DFT results

cassiterite (SnO2), Sc on the Sn site, charge +1, spin 1, about C2v symmetry, nucleus: Sn with 6 O at 2.01 to 2.18 Å, 2.18 Å from the atom with the most spin, mean of 2 alike / PBEsol on HSE06 geometries (remark: not a gapped ground state in this method; the isotropic part lacks core polarization) / isotropic ¹¹⁹Sn hyperfine coupling constant A_iso 80.5 MHz / axial component b of the tin-119 hyperfine tensor (A∥ = A_iso + 2b) 2.05 MHz
Ga1 N1, pair made of Mn on the Ga site and Sn on the Ga site, charge +1, spin 2, about C1 symmetry, nucleus: Sn with 4 N at 2.02 to 2.05 Å, part of the defect, 3.27 Å from the atom with the most spin / PBEsol on HSE06 geometries (remark: the isotropic part lacks core polarization) / isotropic ¹¹⁹Sn hyperfine coupling constant A_iso -54.3 MHz / axial component b of the tin-119 hyperfine tensor (A∥ = A_iso + 2b) -1.99 MHz
hexagonal La2O3, Sn on the La site, charge 0, spin 1/2, about C3v symmetry, nucleus: Sn with 4 O at 2.09 to 2.10 Å, part of the defect and with the most spin / hybrid DFT (HSE06) (remark: this charge is never the stable one; the isotropic part lacks core polarization) / isotropic ¹¹⁹Sn hyperfine coupling constant A_iso -13449 MHz / axial component b of the tin-119 hyperfine tensor (A∥ = A_iso + 2b) -216 MHz
diamond (C), pair made of a substitutional Al impurity and a substitutional Sn impurity, charge 0, spin 1/2, about Cs symmetry, nucleus: Sn with 6 C at 1.95 to 2.42 Å and 1 Al at 2.32 Å, part of the defect, 2.13 Å from the atom with the most spin / PBEsol on HSE06 geometries (remark: the isotropic part lacks core polarization) / isotropic ¹¹⁹Sn hyperfine coupling constant A_iso -414 MHz / axial component b of the tin-119 hyperfine tensor (A∥ = A_iso + 2b) -29.6 MHz
monoclinic HfO2, pair made of In on the Hf site and Sn on the Hf site, charge 0, spin 1/2, about C1 symmetry, nucleus: Sn with 7 O at 2.03 to 2.44 Å, part of the defect, 5.22 Å from the atom with the most spin / hybrid DFT (HSE06) (remark: a lower, rearranged state exists; the isotropic part lacks core polarization) / isotropic ¹¹⁹Sn hyperfine coupling constant A_iso 2.55 MHz / axial component b of the tin-119 hyperfine tensor (A∥ = A_iso + 2b) -0.18 MHz